Simulation summary

## Mg₃S₂Se (space group Immm)
r²SCAN results
linear pressure coefficient of Eg: 29.2 meV/GPa
calculated dE_g/d ln V: -2.18 eV
calculated slope of the minimum direct gap vs. ln(V/V0): -2.27 eV
hydrostatic bulk modulus: 74.5 GPa